First-principles data

HSE06 run on MgO, Ti replacing Mg paired with N replacing O, charge +2, spin 1/2, about C2v symmetry, nucleus: Mg with 5 O at 2.03 to 2.17 Å and 1 N at 2.18 Å, 2.18 Å from the atom with the most spin, mean of 4 alike finished: ²⁵Mg nuclear quadrupole coupling constant = 1.98 MHz, EFG asymmetry (V_xx − V_yy)/V_zz = 0.71, net spin within the atom's Voronoi cell = 0.012 electrons, p contribution to the site's PAW-sphere spin magnetisation = 0.002 electrons, atomic d spin population ρ_d (PAW sphere) = 0.002 electrons